Hartree-Fock predicts that Ba2Na2SeSF2 (Imma) (remark: doubtful: it includes the strain energy of another functional's geometry) has an energy relative to the composition-weighted average of BaNaSeF and BaNaSF in their P4/nmm forms of 3.001 meV per atom.
Hartree-Fock predicts that Ba<sub>4</sub>F<sub>4</sub>Na<sub>4</sub>S<sub>3</sub>Se (No. 107) (remark: doubtful: it includes the strain energy of another functional's geometry) has an energy relative to the composition-weighted average of BaNaSeF and BaNaSF in their P4/nmm forms of 2.294 meV per atom.